| compound | symmetry | theory | maximum phonon wavenumber [cm-1] | highest long-wavelength LO phonon frequency ω<sub>LO</sub> [cm-1] | centroid of the phonon DOS [cm-1] | Debye characteristic temperature from the first moment of the phonon spectrum [K] | widest phononic band gap [cm-1] | zero-point vibrational energy (ZPVE) [meV/atom] |
|---|---|---|---|---|---|---|---|---|
| SrBi2O4 | I41 | r²SCAN | 572 | 567 | 241 | 462 | 24 | 44.8 |
| tetragonal YbClF | P4/nmm | r²SCAN | 382 | 381 | 181 | 347 | 0 | 33.6 |